DFT results

crystal & symmetry & theory & result \\
\hline
sodalite-type Li4Ga3Si3O12Cl & - & DFT-r2SCAN & avg. Bader vol. (Li) 3.5 Å³; avg. Bader vol. (Ga) 8.7 Å³; avg. Bader vol. (Si) 2.8 Å³; avg. Bader vol. (O) 17.7 Å³; avg. Bader vol. (Cl) 43.8 Å³ \\
SrNiCuAl5 & Imm2, orthorhombic & DFT-r2SCAN & reflectivity at 450 nm 58 %; reflectivity at 550 nm 59 %; reflectivity at 633 nm 54 %; reflectivity at 650 nm 54 % \\
NbWMo2 & Immm, orthorhombic & DFT-r2SCAN & lightness in the CIE L*a*b* color space 81; a* value 1; colour coordinate b* -1; CIELAB chroma C* 1 \\
KCaMnCl5 & C2/c, monoclinic & r²SCAN+U+rVV10 shifted to the HSE06 gap & energy at which direct absorption first reaches 1 per micrometre 5.89 eV; calculated blueshift of the absorption onset from the bandgap 0.20 eV; energy at which direct absorption first reaches 10 per micrometre 6.74 eV; α_dir(589 nm) 0.00 per μm; ideal PCE at 0.5 μm absorber thickness (direct transitions only) 0.0 % \\